DFT results

(0001) face of α-quartz SiO$_2$ bearing 9.7 geminal Si–OH per nm², after 5.6 HCl per nm² were added, one impact of a neutral 25 eV Ar atom, incident along the normal, on a line that passes 1.41 Å from Cl 2.6 Å above the top and 1.92 Å from H 2.7 Å above the top, slab at 0 K, depths below the host's highest atom, negative above it / r2SCAN molecular dynamics (remark: one trajectory, not a mean) / projectile depth at 34 fs: -2.83 Å / projectile depth at 41.3 fs: -2.28 Å / projectile depth at 86.8 fs: -0.31 Å / projectile depth at 234.8 fs: -1.78 Å / projectile depth at 341.4 fs: -3.65 Å / projectile depth at 467.9 fs: -6.36 Å